{"compound": "calcite-type chromium orthoborate", "method": "r2SCAN", "largest on-site spin moment [μB]": 2.903}